DFT results

r²SCAN predicts that Rb5RuO4F2 in Amm2 has a number of electrons in occupied 2p states per F atom of 5.8 and an occupied F 2p band center relative to the valence band maximum of -4.87 eV. r²SCAN predicts that Ti₅Si₂As₂ in Cmce has a number of electrons in occupied 3d states per Ti atom of 3.0, a Ti 3d-band center vs. E_F (occupied states) of -2.05 eV, a number of electrons in occupied 3p states per Si atom of 3.1, a Si 3p-band center vs. E_F (occupied states) of -3.55 eV, a number of electrons in occupied 4s states per As atom of 1.6 and an As 4s-band center vs. E_F (occupied states) of -11.83 eV. r²SCAN predicts that titanium vanadium sulfide (TiV₂S₄) in C2/m has a number of electrons in occupied 3d states per Ti atom of 2.7, a Ti 3d-band center vs. E_F (occupied states) of -3.30 eV, a number of electrons in occupied 3d states per V atom of 3.8, a V 3d-band center vs. E_F (occupied states) of -1.80 eV, a number of electrons in occupied 3p states per S atom of 4.7 and a S 3p-band center vs. E_F (occupied states) of -4.04 eV. r²SCAN gives TlBa2BiO6 in C2/m a number of electrons in occupied 6s states per Tl atom of 0.8, an occupied Tl 6s band center relative to the valence band maximum of -5.45 eV, a number of electrons in occupied 6p states per Tl atom of 0.7, an occupied Tl 6p band center relative to the valence band maximum of -2.97 eV, a number of electrons in occupied 5p states per Ba atom of 5.9 and an occupied Ba 5p band center relative to the valence band maximum of -10.46 eV. r2SCAN+rVV10 predicts that C₇H₁₁N₃O in P2₁/m has a number of electrons in occupied 2p states per C atom of 2.8, an occupied C 2p band center relative to the valence band maximum of -5.17 eV, a number of electrons in occupied 1s states per H atom of 0.7, an occupied H 1s band center relative to the valence band maximum of -5.85 eV, a number of electrons in occupied 2p states per O atom of 4.7 and an occupied O 2p band center relative to the valence band maximum of -3.48 eV. r²SCAN gives rhodium diselenide in Pnma a number of electrons in occupied 4d states per Rh atom of 8.0, a Rh 4d-band center vs. E_F (occupied states) of -3.21 eV, a number of electrons in occupied 4p states per Se atom of 4.2 and a Se 4p-band center vs. E_F (occupied states) of -4.05 eV. r²SCAN gives ZnGa₂Al₄ intermetallic in R-3m a number of electrons in occupied 3p states per Al atom of 2.1 and an Al 3p-band center vs. E_F (occupied states) of -4.66 eV. r2SCAN+rVV10 gives rubidium lithium copper chloride (RbLiCu₂Cl₄) in I222 a number of electrons in occupied 4p states per Rb atom of 6.0, an occupied Rb 4p band center relative to the valence band maximum of -10.64 eV, a number of electrons in occupied 3d states per Cu atom of 9.8, an occupied Cu 3d band center relative to the valence band maximum of -1.36 eV, a number of electrons in occupied 3p states per Cl atom of 5.7 and an occupied Cl 3p band center relative to the valence band maximum of -4.01 eV. r²SCAN predicts that calcium lanthanum zinc silicide (CaLa₂Zn₄Si₄) in Immm has a number of electrons in occupied 3p states per Si atom of 3.6 and a Si 3p-band center vs. E_F (occupied states) of -2.95 eV. r²SCAN gives iron cobalt phosphide (FeCoP) in P-62m a number of electrons in occupied 3d states per Fe atom of 7.0, a Fe 3d-band center vs. E_F (occupied states) of -2.17 eV, a number of electrons in occupied 3d states per Co atom of 7.9, a Co 3d-band center vs. E_F (occupied states) of -2.11 eV, a number of electrons in occupied 3p states per P atom of 3.7 and a P 3p-band center vs. E_F (occupied states) of -5.61 eV. r²SCAN gives Ba2MgC6O6N6 in R-3 a number of electrons in occupied 5p states per Ba atom of 6.0, an occupied Ba 5p band center relative to the valence band maximum of -10.40 eV, a number of electrons in occupied 2p states per C atom of 1.8, an occupied C 2p band center relative to the valence band maximum of -6.05 eV, a number of electrons in occupied 2p states per O atom of 4.9 and an occupied O 2p band center relative to the valence band maximum of -2.86 eV. r²SCAN gives francium rhenium fluoride (FrReF₈) in P4/nmm a number of electrons in occupied 5d states per Re atom of 3.4, an occupied Re 5d band center relative to the valence band maximum of -5.36 eV, a number of electrons in occupied 2p states per F atom of 5.4 and an occupied F 2p band center relative to the valence band maximum of -2.14 eV.